Compound  Space group  System  Method  Remark  Result
ordered Hf0.5Zr0.5O2  Pc  Sb-for-Hf substitution (Sb_Hf), polar orthorhombic phase, Hf and Zr in alternate (001) planes, charge 0, spin 1/2, about C1 symmetry, nucleus: O with 2 Zr at 2.11 to 2.23 Å, 1 Hf at 2.19 Å and 1 Sb at 2.33 Å, 2.33 Å from the atom with the most spin  PBEsol on HSE06 geometries  this charge is never the stable one  ¹⁷O isotropic hyperfine coupling constant -38.6 MHz; anisotropic ¹⁷O hyperfine coupling constant b (A∥ = a + 2b) -13.1 MHz; ¹⁷O C_Q -2.24 MHz; net unpaired spin inside the atomic Voronoi polyhedron 0.094 electrons
monoclinic ZrO2  P21/c  Os on Zr's site, charge -3, spin 1/2, about C1 symmetry, nucleus: O with 1 Os at 2.01 Å and 3 Zr at 2.09 to 2.24 Å, 2.01 Å from the atom with the most spin  DD-PBE0 on HSE06 geometries  this charge is never the stable one  ¹⁷O isotropic hyperfine coupling constant -0.02 MHz; anisotropic ¹⁷O hyperfine coupling constant b (A∥ = a + 2b) -7.60 MHz; net unpaired spin inside the atomic Voronoi polyhedron 0.061 electrons
o-hafnium dioxide  Pca21  La-for-Hf substitution (La_Hf), charge +1, spin 1, about C1 symmetry, nucleus: O with 1 O at 2.08 Å, 2 Hf at 2.10 to 2.11 Å and 1 La at 2.31 Å, 5.23 Å from the atom with the most spin  DD-PBE0 on HSE06 geometries  a lower, rearranged state exists; the defect's images may have set the spin's place; the electron may be partly the host's own  ¹⁷O isotropic hyperfine coupling constant -26.8 MHz; anisotropic ¹⁷O hyperfine coupling constant b (A∥ = a + 2b) -43.2 MHz; ¹⁷O C_Q -8.88 MHz; net unpaired spin inside the atomic Voronoi polyhedron 0.525 electrons
α-aluminium oxide  -  Ge–Cl defect pair (Ge_Al–Cl_O), charge +1, spin 1/2, about C1 symmetry, nucleus: O with 3 Al at 1.86 to 1.97 Å and 1 Ge at 2.21 Å, 2.21 Å from the atom with the most spin  DD-PBE0 on HSE06 geometries  this charge is never the stable one  ¹⁷O isotropic hyperfine coupling constant -34.5 MHz; anisotropic ¹⁷O hyperfine coupling constant b (A∥ = a + 2b) -8.45 MHz; net unpaired spin inside the atomic Voronoi polyhedron 0.051 electrons